DFT results

C on O's site next to Sr on Zr's site in monoclinic ZrO2 in P21/c (charge +1, spin 1/2, on the O site with 3 Zr at a mean 2.09 Å, about C1 symmetry, nucleus: Zr with 7 O at 2.02 to 2.42 Å and 1 C at 2.77 Å, 2.77 Å from the atom with the most spin) was studied in PBEsol on HSE06 geometries (remark: this charge is never the stable one), where its ⁹¹Zr nuclear quadrupole coupling constant (NQCC) equals -37.4 MHz and its net unpaired spin inside the atomic Voronoi polyhedron equals 0.043 electrons.